Computed values

| Compound | Space group | System | Theory | Remark | Isotropic ¹⁷O hyperfine coupling a [MHz] | Axial ¹⁷O hyperfine coupling b (A∥ = a + 2b) [MHz] |
|---|---|---|---|---|---|---|
| alpha-quartz SiO2 | P3221 | P on Si's site next to a vacancy of O, charge 0, spin 1/2, about C1 symmetry, nucleus: O with 1 Si at 1.62 Å and 1 P at 1.64 Å, 4.11 Å from the atom with the most spin | r²SCAN on HSE06 geometries | in a test radical the isotropic part was over 25% off the all-electron value | -97.2 | -16.1 |